{"compound": "am-InGaZnO₄", "system": "O atom (bonded to 2 In and 2 Zn; 3.48 Å from the defect) at an O vacancy (charge +2; the missing O was bonded to 2 In, 1 Ga and 1 Zn; nearest metals In at 2.3 Å, In at 2.3 Å, Zn at 2.5 Å, Ga at 2.9 Å and Ga at 3.2 Å)", "method": "HSE06 on r2SCAN geometries", "remark": "such values missed their lab check; a learned potential made the glass; the sign means little, as η is near 1", "¹⁷O QCC (C_Q) [MHz]": 1.77}